Computed values

chalcopyrite BeSnN2
functional: r2SCAN+rVV10
ΔEf: -0.50 eV per atom

monoclinic K2SiS4 (C2, No. 5)
functional: DFT-r2SCAN
ΔEf: -1.10 eV per atom

orthorhombic Ga (Pnnm, No. 58)
functional: DFT-PBEsol
ΔEf: 0.06 eV per atom

Y3C12P2 (R-3m)
functional: r2SCAN+rVV10
ΔEf: -0.48 eV per atom

rhombohedral MgBe5N4 (R3m, No. 160)
functional: DFT-r2SCAN
ΔEf: -1.15 eV per atom

arsenopyrite-type FeAsSe
functional: DFT-r2SCAN
ΔEf: -0.20 eV per atom

AlSiCN (P3m1)
functional: DFT-HSE06
ΔEf: -0.86 eV per atom

tetragonal LiCu2VO4 (I-42m, No. 121)
functional: r2SCAN+U
ΔEf: -1.73 eV per atom

SrRe3OsSi2 (Amm2)
functional: DFT-r2SCAN
ΔEf: -0.30 eV per atom

cubic Y3S4 (I-43d, No. 220)
functional: r2SCAN+rVV10
ΔEf: -2.33 eV per atom

monoclinic ordered CdAs0.5P0.5 (P21/c, No. 14)
functional: HSEsol
ΔEf: -0.11 eV per atom

orthorhombic AgGeSbO5 (Pna21, No. 33)
functional: DFT-r2SCAN
ΔEf: -1.36 eV per atom

Zr4CoCu3Si4As4 (P-42m)
functional: DFT-r2SCAN
ΔEf: -0.66 eV per atom

orthorhombic ScTi2O4N (Cmcm, No. 63)
functional: DFT-r2SCAN
ΔEf: -3.12 eV per atom

cubic ScNb (Pm-3m, No. 221)
functional: DFT-r2SCAN
ΔEf: 0.28 eV per atom

tetragonal Na4AgAu (I422, No. 97)
functional: DFT-r2SCAN
ΔEf: -0.15 eV per atom